{"formula": "silylated SiO2 (α-cristobalite, (101) face) with 2.4 –OSi(CH₃)₃ and 2.4 residual OH per nm²", "case": "C atom (in a molecule with no bond to the surface; bonded to H and 2 N) of intact adsorbed imidazole, surface concentration Γ = 0.61 nm⁻²", "xc": "r2SCAN+rVV10", "remark": "one of several forms of this termination", "C–H bond length [angstrom]": 1.08, "length of the shortest carbon–nitrogen bond [angstrom]": 1.32, "distance from C to its farthest bonded N neighbor [angstrom]": 1.35, "z coordinate relative to the highest non-hydrogen atom of the slab without adsorbate [angstrom]": -1.6}
{"formula": "hydroxylated (001) surface of anatase TiO2 with 4.7 terminal OH groups per nm²", "case": "C atom (in C3H8O2Ti; bonded to 3 H and C; one of 2 alike) of the adsorbed product of the step (O)2Ti(OiPr)2* + H2O → (O)2Ti(OH)(OiPr)* + iPrOH (earlier: Ti(OiPr)4 binds at O-H and loses OiPr as iPrOH, then the grafted group loses OiPr as iPrOH to another O-H), surface concentration Γ = 0.78 nm⁻²", "xc": "r2SCAN+rVV10", "remark": "the real surface's full reconstruction is left out; the product may have lower forms", "C–H bond length [angstrom]": 1.09, "bond length d(C-C) [angstrom]": 1.52, "z coordinate relative to the highest non-hydrogen atom of the slab without adsorbate [angstrom]": 2.6}